## TiTa2CN2 in No. 164
DFT-PBEsol results
elastic constant C33: 518.9 GPa
elastic constant C44: 233.0 GPa
unscreened plasma energy averaged over polarisation directions: 8.329 eV
basal-plane Drude plasma energy ħω_p: 8.326 eV
c-axis Drude plasma frequency: 8.334 eV
product of resistivity and electron mean free path, averaged over directions: 6.061 10⁻¹⁶ Ω m²

## ScZrSnN in P-6m2
DFT-PBEsol results
elastic constant C33: 241.2 GPa
elastic constant C44: 89.39 GPa
Poisson's ratio (Hill): 0.241
polycrystalline longitudinal sound velocity: 6.052 km/s
transverse acoustic velocity v_T in polycrystalline form: 3.535 km/s
Debye temperature Θ_D from the average sound velocity: 457.3 K

## BaRh2GeAs in No. 107
rev-vdW-DF2 results
elastic constant C33: 81.29 GPa
elastic constant C44: 33.89 GPa
Poisson's ratio (Hill): 0.280
polycrystalline longitudinal sound velocity: 4.113 km/s
transverse acoustic velocity v_T in polycrystalline form: 2.274 km/s
Debye temperature Θ_D from the average sound velocity: 269.3 K

## In2BP3 in No. 119
DFT-PBEsol results
elastic constant C33: 155.3 GPa
elastic constant C44: 48.70 GPa
Poisson's ratio (Hill): 0.297
empirically estimated Vickers hardness: 6.088 GPa
polycrystalline longitudinal sound velocity: 5.505 km/s
transverse acoustic velocity v_T in polycrystalline form: 2.957 km/s

## Ba4CaO5 in I4/m
DFT-PBEsol results
elastic constant C33: 132.3 GPa
elastic constant C44: 36.16 GPa
frequency of the highest optical mode at Γ in the computed cell: 326.1 cm⁻¹
Poisson's ratio (Hill): 0.283
polycrystalline longitudinal sound velocity: 4.742 km/s
transverse acoustic velocity v_T in polycrystalline form: 2.606 km/s

## TiNbMo6 in P4/mmm
DFT-PBEsol results
elastic constant C33: 437.9 GPa
elastic constant C44: 80.20 GPa
Poisson's ratio (Hill): 0.320
polycrystalline longitudinal sound velocity: 6.314 km/s
transverse acoustic velocity v_T in polycrystalline form: 3.250 km/s
Debye temperature Θ_D from the average sound velocity: 434.5 K

## YScCTe in No. 164
DFT-PBEsol results
elastic constant C33: 182.8 GPa
elastic constant C44: 73.72 GPa
Poisson's ratio (Hill): 0.249
polycrystalline longitudinal sound velocity: 5.577 km/s
transverse acoustic velocity v_T in polycrystalline form: 3.222 km/s
Debye temperature Θ_D from the average sound velocity: 395.1 K

## PtCdAgZn in P4mm
DFT-PBEsol results
elastic constant C33: 123.0 GPa
elastic constant C44: 38.32 GPa
unscreened plasma energy averaged over polarisation directions: 6.898 eV
basal-plane Drude plasma energy ħω_p: 6.675 eV
c-axis Drude plasma frequency: 7.323 eV
product of resistivity and electron mean free path, averaged over directions: 10.67 10⁻¹⁶ Ω m²

## Mg2SbN in No. 166
DFT-PBEsol results
elastic constant C33: 144.3 GPa
elastic constant C44: 16.26 GPa
Poisson's ratio (Hill): 0.289
polycrystalline longitudinal sound velocity: 5.282 km/s
transverse acoustic velocity v_T in polycrystalline form: 2.877 km/s
Debye temperature Θ_D from the average sound velocity: 374.8 K

## RhPt3Zn4 in No. 123
DFT-HSE06 results
elastic constant C33: 255.3 GPa
elastic constant C44: 105.6 GPa
Poisson's ratio (Hill): 0.326
polycrystalline longitudinal sound velocity: 4.517 km/s
transverse acoustic velocity v_T in polycrystalline form: 2.297 km/s
Debye temperature Θ_D from the average sound velocity: 318.2 K

## Zr2SSe2Te in No. 156
rVV10 results
elastic constant C33: 43.41 GPa
elastic constant C44: 10.60 GPa
Poisson's ratio (Hill): 0.251

## Ta5VC6 in No. 164
DFT-PBEsol results
elastic constant C33: 580.8 GPa
elastic constant C44: 268.2 GPa
Poisson's ratio (Hill): 0.224
polycrystalline longitudinal sound velocity: 6.917 km/s
transverse acoustic velocity v_T in polycrystalline form: 4.127 km/s
Debye temperature Θ_D from the average sound velocity: 619.0 K